DFT results

1. bilayer of boron phosphide on WSSe (Se-W-S from the bottom) in AbA Cb stacking, sites lettered from the bottom, anions in capitals, strained to a common lattice: r2SCAN+rVV10 (remark: not checked against measurements) energy vs. the AbA Ba stacking -24.50 meV per unit cell, van der Waals gap (distance between facing atomic planes) 3.375 Å, potential step ΔV (upper minus lower vacuum) -526.1 mV, interlayer shear mode (SM) frequency for rigid layers 27.3 cm-1, interlayer breathing mode of rigid layers 53.9 cm-1, Δne transferred from the lower to the upper layer -7.96 ×10¹² cm⁻²